DFT results

r²SCAN gives Li3Ga5Si2 (P-4m2) a density of 4.25 g/cm³, an energy above competing phases of 101 meV/atom, a cohesive energy of 2.97 eV/atom and a states at Fermi level of 0.20 per eV per atom. r²SCAN gives ZnBe4S5 (Imm2) a density of 2.83 g/cm³, an energy above competing phases of 18 meV/atom and a cohesive energy of 4.30 eV/atom. r²SCAN predicts that Au2TlSb (Pmc21) (nonmagnetic calculation) has a density of 11.08 g/cm³, a cohesive energy of 2.94 eV/atom and a states at Fermi level of 0.175 per eV per atom. r²SCAN predicts that Ba5Ca3Nb9O27 (Cmm2) has a density of 5.79 g/cm³, an energy above competing phases of 44 meV/atom, a cohesive energy of 6.52 eV/atom and a states at Fermi level of 0.24 per eV per atom. r2SCAN+rVV10 gives Ca2Pb (Pnma) a density of 4.97 g/cm³ and a cohesive energy of 3.22 eV/atom. GGA-PBE gives Na2TiWO6 (R3) a density of 5.33 g/cm³, an energy above competing phases of 33 meV/atom and a cohesive energy of 5.86 eV/atom. r²SCAN gives LiSr2(BO3)F2 (P-421m) a density of 4.21 g/cm³, an energy above competing phases of 64 meV/atom and a cohesive energy of 5.66 eV/atom. r²SCAN gives Ba3PCl3 (Pm-3m) a density of 3.48 g/cm³, an energy above competing phases of 42 meV/atom and a cohesive energy of 4.26 eV/atom. r²SCAN predicts that ThRe2Si2 (I4/mmm) has a density of 12.32 g/cm³, an energy above competing phases of 94 meV/atom, a cohesive energy of 6.59 eV/atom and a states at Fermi level of 0.90 per eV per atom. r²SCAN predicts that TiBi (P4/nmm) has a density of 8.46 g/cm³, an energy above competing phases of 24 meV/atom, a cohesive energy of 3.70 eV/atom and a states at Fermi level of 0.67 per eV per atom. r²SCAN gives Nb2CN (R-3m) a density of 7.94 g/cm³, an energy above competing phases of 61 meV/atom, a cohesive energy of 7.25 eV/atom and a states at Fermi level of 0.29 per eV per atom. r2SCAN+rVV10 predicts that RbMo2SbO8 (P2/c) has a density of 4.60 g/cm³, an energy above competing phases of 38 meV/atom and a cohesive energy of 5.23 eV/atom. r²SCAN predicts that RbAuP (Cmce) has a density of 6.04 g/cm³, an energy above competing phases of -27 meV/atom and a cohesive energy of 3.09 eV/atom. r²SCAN predicts that LaGaTeO6 (P312) has a density of 5.96 g/cm³, an energy above competing phases of -32 meV/atom and a cohesive energy of 5.14 eV/atom. GGA-PBE predicts that LiGaAl (Cmcm) has a density of 3.51 g/cm³, an energy above competing phases of 24 meV/atom, a cohesive energy of 2.75 eV/atom and a states at Fermi level of 0.25 per eV per atom. r²SCAN gives Sc2Ni4CdPb (P4/mmm) a density of 8.75 g/cm³, a cohesive energy of 4.10 eV/atom and a states at Fermi level of 0.596 per eV per atom. r²SCAN predicts that Li4ZnN2 (R-3m) has a density of 2.81 g/cm³, an energy above competing phases of -60 meV/atom and a cohesive energy of 2.96 eV/atom. r²SCAN gives Ho2AlSn2 (P4/mbm) a density of 7.98 g/cm³ and a states at Fermi level of 0.468 per eV per atom. r²SCAN gives CeAuIn (F-43m) a density of 9.12 g/cm³, an energy above competing phases of 112 meV/atom, a cohesive energy of 3.95 eV/atom and a states at Fermi level of 1.94 per eV per atom. GGA-PBEsol gives Rb2(N3)Br (I4/mmm) a density of 3.37 g/cm³. r²SCAN predicts that Mg3Au2Bi (P4/mmm) has a density of 9.09 g/cm³, an energy above competing phases of 62 meV/atom, a cohesive energy of 2.81 eV/atom and a states at Fermi level of 0.30 per eV per atom. optB86b-vdW predicts that Ca2Ga2O2Se3 (P-3m1) has a density of 4.31 g/cm³, an energy above competing phases of 29 meV/atom and a states at Fermi level of 0.04 per eV per atom. r2SCAN+rVV10 predicts that RbSrAu2Sb2 (P-3m1) has a density of 7.26 g/cm³, a cohesive energy of 3.40 eV/atom and a states at Fermi level of 0.209 per eV per atom. r2SCAN+rVV10 predicts that CdI2-type HfS2 has a density of 6.00 g/cm³, an energy above competing phases of -87 meV/atom and a cohesive energy of 6.09 eV/atom. In the lab, HfS2 (P-3m1) shows a density of 6.03 g/cm³ (hexagonal, theoretical density).